Simulation summary

Compound	Space group	Theory	B0 [GPa]
CaCuSeF	P4/nmm	r²SCAN	74
B₂Fe₂N₃Y₃	I4/mmm	r²SCAN	167
CaO₃Sn₂	Pnma	r2SCAN+rVV10	32
ErMo(CN)₈·4H₂O	P4/nmm	r2SCAN+rVV10	38
Fe₈ZnZr₃	R3m	r²SCAN	129
PtGeTe	Pca21	r²SCAN	119
CeCsCuS₃	Cmcm	r2SCAN+rVV10	37
O₆Pd₃Sr	Cmmm	r²SCAN	178
IrMg₂Sc	Cmcm	r²SCAN	86
Ru₂Si₂TaZr	Pm	r²SCAN	231
B₂CuPt₂	I4/mmm	r²SCAN	212
Ca2Zn3Ga	Cm	r²SCAN	52
Ca₂Ga₃Pd₂	C2/m	r²SCAN	70
Cr9CoB6	I4/m	r²SCAN	206
AuBa₂NRu	P4/mmm	r2SCAN+rVV10	70
B₆Ga₄O₁₅	R3	r²SCAN	99